Calculated properties

| compound | space group | system | method | E_vac − E_VBM [eV] |
|---|---|---|---|---|
| SnAuSbTe3 (010) surface | P21/m, #11 | 6.4 Å film | HISS | 5.2 |
| InSc2Y3N6 (100) surface | C2/m, #12 | 10.0 Å film | r²SCAN+D3(BJ) | 3.2 |
| SnGe3 (110) surface | Pmm2, #25 | 10.6 Å film, hydrogen-capped | PBEsol | 4.5 |
| KGeF3 | - | film, in (100) orientation,, about 14 Å thick (on the ordered crystal's own axes), with Rb for the outermost K | HSE06 | 5.5 |
| CuAuRb2Te2 | - | film, in (100) orientation,, about 8 Å thick (on the ordered crystal's own axes), with K for the outermost Rb | HISS | 4.7 |
| HgPtCl6 | C2/m | sheet, 3 layers | HISS | 8.3 |
| HgPb2O2Cl2 (010) surface | C2/m, #12 | 9.7 Å film | HSE06 | 6.4 |
| Ca3SeC3 (11-20) surface | P-6m2, #187 | 10.1 Å film | r2SCAN | 3.3 |
| Zn3HgCdSe5 (100) surface | Imm2, #44 | 4.1 Å film | HSE03 | 5.9 |
| YPo (10-10) surface | Fm-3m, #225 | 5.1 Å film | PBEsol | 3.6 |
| Ca3Al2O6 | I4/mmm | (101) surface, 3.6 Å film | r2SCAN | 5.7 |
| TlNO2 (thallium(I) nitrite) | P3121, #152 | (10-10)-oriented surface, 6.4 Å film | PBEsol | 5.2 |